1. diamond cubic Si (space group Fd-3m), interstitial Ir, charge 0, spin 1/2, about Cs symmetry: HSE06 integrated spin density summed over all Ir sites 0.19 electrons, integrated spin density summed over all Si sites 0.81 electrons